{"compound": "VNiIrPt", "space_group": "Pmmm", "method": "r2SCAN meta-GGA", "remark": "doubtful", "formation energy [eV/atom]": -0.41}
{"compound": "MgVRu2", "space_group": "P4/mmm", "method": "DFT (PBEsol)", "elastic constant C13 [GPa]": 119.5, "elastic constant C33 [GPa]": 221.6, "elastic constant C44 [GPa]": 78.21, "Drude plasma energy (mean over directions) [eV]": 5.059, "Drude plasma energy (in the basal plane) [eV]": 5.663, "Drude plasma energy (along c) [eV]": 3.558}
{"compound": "Rb2YScS4", "space_group": "P-3m1", "method": "DFT (PBEsol)", "remark": "without LO-TO splitting", "highest zone-center phonon frequency [cm-1]": 334}
{"compound": "BaSnF6", "space_group": "R-3m", "system": "+2% uniaxial strain along [11-20], other dimensions held", "method": "r2SCAN meta-GGA", "lowest optical phonon at the zone centre (negative if imaginary) [cm⁻¹]": -41.30, "mean electronic relative permittivity": 2.259, "long-wavelength refractive index (mean over directions)": 1.503}
{"compound": "V2Zn2C", "space_group": "R-3m", "method": "rMS-RPBEl", "volume [Å³/atom]": 12.6}
{"compound": "ZnTiN2", "space_group": "I-42d", "system": "+3.38% shear strain between [001] and [100]", "method": "r2SCAN meta-GGA", "static dielectric constant": 14.5}
{"compound": "Au2PdSn", "space_group": "R3m", "method": "HSE06 hybrid DFT", "formation energy [eV/atom]": -0.14}
{"compound": "6H-carborundum", "system": "(0001) biaxial strain, ε = +2.4%", "method": "PET-OMat-S (machine-learned potential)", "mean lattice thermal conductivity at 300 K [W/(m K)]": 222.8, "lattice thermal conductivity across the c axis at 300 K [W/(m K)]": 247.3, "lattice thermal conductivity along the c axis at 300 K [W/(m K)]": 173.9, "mean lattice thermal conductivity at 300 K with a single isotope of each element [W/(m K)]": 243.6, "experiment": "SiC (6H, P63mc): thermal conductivity 4.9 W/(cm K), or 490 W/(m K) (single crystal, in the basal plane, 300 K, n-type, N impurity 1e17 per cm3, longitudinal heat flow); unstrained SiC (6H, P63mc): thermal conductivity 4.9 W/(cm K), or 490 W/(m K) (298 K), thermal conductivity 273 W/(m K) (single crystal, along c, 300 K, semi-insulating)"}
{"compound": "Sr2CaSbBr2Cl", "space_group": "P4/mmm", "method": "r2SCAN meta-GGA", "volume [Å³/atom]": 35.4}
{"compound": "La2Au2SbP", "space_group": "P3m1", "method": "DFT (PBEsol)", "lowest optical phonon at the zone centre (negative if imaginary) [cm⁻¹]": 64.60}
{"compound": "AgCd2AlTe4", "space_group": "I-42m", "system": "1.5 GPa", "method": "PET-MAD-S 1.6+D3(BJ) (machine-learned potential)", "volume [Å³/atom]": 31.2}
{"compound": "Al2Se2Te", "space_group": "I41md", "system": "under uniaxial strain of -3% in the [100] direction", "method": "PBE0", "computed band gap [eV]": 3.91}
{"compound": "Y4Hg3Zn", "space_group": "P4/mmm", "system": "8 GPa", "method": "DFT (PBEsol)", "density of states within about 0.2 eV of the Fermi level [states/eV per atom]": 1.057}
{"compound": "MgTeO4", "space_group": "I-4", "method": "revTPSS", "volume [Å³/atom]": 22.4}
{"compound": "CsSnFBr2", "space_group": "P21/m", "method": "PBEsol+D3(BJ)", "volume [Å³/atom]": 28.7}
{"compound": "SrZnSi3", "space_group": "I4mm", "method": "r²SCAN+SOC", "density of states within about 0.2 eV of the Fermi level [states/eV per atom]": 0.279}
{"compound": "Ti2PtAl3", "space_group": "R-3m", "method": "r2SCAN meta-GGA", "remark": "doubtful: a missing or small moment may come from starting with too little spin, or none; without LO-TO splitting", "highest zone-center phonon frequency [cm-1]": 544}
{"compound": "AuN2Te", "space_group": "P-1", "method": "r²SCAN+D3(BJ)", "volume [Å³/atom]": 26.1}
{"compound": "LuTaSe4", "space_group": "P2/c", "method": "HSE03", "lowest optical phonon at the zone centre (negative if imaginary) [cm⁻¹]": 50.03}
{"compound": "SrMg", "space_group": "Pmma", "method": "HSEsol", "density of states within about 0.4 eV of the Fermi level [states/eV per atom]": 0.757, "highest zone-centre vibration of the computed cell [cm⁻¹]": 170.2}
{"compound": "FeNi5", "space_group": "P-62m", "method": "DFT-LDA", "density of states within about 0.2 eV of the Fermi level [states/eV per atom]": 1.042, "spin polarisation near the Fermi level [%]": -64.23, "largest spin moment on one atom [μB]": 2.515}
{"compound": "YBS3", "space_group": "C2/m", "method": "B3LYP+SOC", "computed band gap [eV]": 2.88}
{"compound": "WCo3Al2", "space_group": "P4/mmm", "method": "EAM (force field)", "remark": "doubtful: it relaxed to a cell whose proportions differ from the given one's by over 8%", "bulk modulus [GPa]": 122}
{"compound": "L12 PtPd3", "system": "(001) biaxial strain, ε = -1%", "method": "optB86b-vdW", "volume [Å³/atom]": 14.9}